Formula & System & Theory & Remark & E_t − E_v (+1/0), a-In3GaZn2O8 [eV] \\
\hline
Al-on-In substitutional defect near the amorphous HfO2/amorphous In3GaZn2O8 heterointerface & 3.3 Å into the a-In3GaZn2O8 from interface 1 & HSE & one site in one model; a metastable level; the glass itself may hold the carrier; this method missed its lab check & 0.18 \\